DFT results

[r²SCAN+rVV10] amine-functionalized monoclinic HfO₂(001) bearing 3.8 bridging NH₂ and 3.8 bridging OH groups per square nanometer, reaction MoCl5 → MoCl4* + Cl*, 1.06 nm² supercell (remark: not checked against measurements; the slab has a lower form): reaction energy (from the separated reactants to the adsorbed products) = -1.95 eV
[ωB97M-V//r²SCAN+rVV10] amorphous SiO2 with 4.1 OH per nm², reaction Mo(CO)6 → Mo(CO)5* + CO at a full inhibitor layer of (dimethylamino)dimethyl(octyl)silane (bound by SiMe2(nOct)(NMe2) + H* → SiC10H23* + C2H7N; 2.8 per nm²), 1.45 nm² cell (remark: not checked against measurements; one patch of a glass that a learned potential made; the slab has a lower form): reaction energy (from the separated reactants to the adsorbed products) = 1.67 eV
[r²SCAN+rVV10] bare TiN(100), reaction Mo(CO)6 → Mo(CO)5* + CO* at a full inhibitor layer of (dimethylamino)dimethyl(octyl)silane (bound by SiMe2(nOct)(NMe2) → SiC12H28N* + ½ H2; 1.1 per nm²), 1.78 nm² cell (remark: not checked against measurements; its electronic state is in doubt): reaction energy (from the separated reactants to the adsorbed products) = -1.15 eV